crystal	symmetry	case	theory	result
La2Ir3NiAs2P2	P2	2 + 2 superlattice	DFT (r2SCAN)	mean separation ⟨d⟩ between phosphorus and its 4 closest neighbors 2.368 angstrom; mean separation ⟨d⟩ between arsenic and its 4 closest neighbors 2.517 angstrom
Al2Si2SbP	Pm	1 + 1 superlattice	hybrid DFT (HSE06)	mean separation ⟨d⟩ between phosphorus and its 4 closest neighbors 2.383 angstrom; mean separation ⟨d⟩ between antimony and its 4 closest neighbors 2.587 angstrom